First-principles data

compound & symmetry & functional & result \\
\hline
BaLa$_{2}$NiO$_{5}$ & I4/mcm & DFT (r2SCAN) & calculated least direct gap 1.74 eV \\
MgHgTe2 & R3m & r2SCANh & calculated least direct gap 1.07 eV; calculated band gap with spin-orbit coupling 0.80 eV; density 5.80 g/cm³; energy above competing phases 10 meV/atom \\